formula & symmetry & system & theory & result \\
\hline
GeSi5 & #12 & under uniaxial strain of -4.5% in the [010] direction, other dimensions fixed & MACE-MPA-0 (machine-learned potential) & energy relative to the unstrained cell 21.13 meV/atom; uniaxial stress, positive in tension -7.245 GPa \\
In4Ga3P6As & #8 & +2.25% [010]/[100] shear strain & PET-OMat-S (machine-learned potential) & energy relative to the unstrained cell 1.751 meV/atom; shear stress 1.030 GPa \\
L11 PtPd & #166 & ε_biax = -1% in the (0001) plane & PET-OMat-S (machine-learned potential) & energy relative to the unstrained cell 3.159 meV/atom; mean in-plane stress, positive in tension -3.378 GPa \\
2H-lead diiodide & - & ε_biax = -1.5% in the (0001) plane & PET-OMat-S+D3(BJ) (machine-learned potential) & energy relative to the unstrained cell 1.494 meV/atom; mean in-plane stress, positive in tension -0.390 GPa \\